compound, space group, system, theory, remark, formation energy [eV]
Fe₁₅Pd intermetallic, Pm-3m, "neutral Pd antisite on the Fe site (site 4 of 4), 32-atom cell, Fe-rich", N12, doubtful: it includes the strain energy of another functional's geometry, -0.7
Ti2Pd3Te8Se2, P3m1, "neutral Te-on-Pd antisite (site 3 of 3), 45-atom cell, from the pure elements", rVV10, -, 1.4
K2HgSnSe4, I-42m, "neutral Hg vacancy, 32-atom cell, from the pure elements", SCAN+rVV10, doubtful: it includes the strain energy of another functional's geometry, 2.5
FrIBrCl, R3m, "neutral Cl interstitial, 32-atom cell, from the pure elements", r2SCAN+D4, -, 0.9
C3 O1 Zr4, Cmmm, "neutral O vacancy, 32-atom cell, from the pure elements", DFT (LDA), doubtful: it includes the strain energy of another functional's geometry, 5.8
lithium manganese zirconium selenide Li₂MnZrSe₄, P2/m, "neutral Zr antisite on the Li site (site 1 of 2), 32-atom cell, from the pure elements", hybrid DFT (HSE06), not the ground state; doubtful: it includes the strain energy of another functional's geometry, 0.5
CdZnSe2, I-42d, "neutral Se interstitial, 32-atom cell, from the pure elements", DFT (r2SCAN), -, 1.9
NbMo₁₅ intermetallic, Pm-3m, "neutral Nb antisite on the Mo site (site 4 of 4), 32-atom cell, Nb-rich", WC, doubtful: it includes the strain energy of another functional's geometry, -0.4
Ba₃Ir₄In₄ intermetallic, I-42m, "neutral Ba vacancy, 33-atom cell, from the pure elements", DFT (r2SCAN), -, 2.2
HfTiGe, P31m, "neutral Ge vacancy (next to 3 Hf and 6 Ti), 27-atom cell, from the pure elements", hybrid DFT (HSE06), doubtful: it includes the strain energy of another functional's geometry, 3.6
In₄Sn₅ intermetallic, I4/mmm, "neutral Sn vacancy (next to 6 In and 6 Sn), 27-atom cell, In-rich", r2SCAN+rVV10, -, 0.3
ZrIn₃ intermetallic, I4/mmm, "neutral H at an interstitial site, 36-atom cell, In-rich", hybrid DFT (HSE06), doubtful: it includes the strain energy of another functional's geometry, 0.3
Ge3Si4, R-3m, "neutral Si vacancy (site 4 of 4), 42-atom cell, Si-rich", DFT-PBEsol, doubtful, 2.5
Al3 As2 P1, I-4m2, "neutral Al vacancy (next to 4 As), 30-atom cell, from the pure elements", hybrid DFT (HSE06), doubtful: it includes the strain energy of another functional's geometry, 4.8
LaRhNiGa2, P4/nmm, "neutral Ga vacancy (5-fold site), 30-atom cell, from the pure elements", DFT-PBEsol, -, 2.6
rubidium potassium silver antimonide Rb₃K₂AgSb₂, R-3m, "neutral Rb vacancy (next to 6 K, 2 Rb and 6 Sb), 32-atom cell, from the pure elements", DFT (LDA), -, 1.3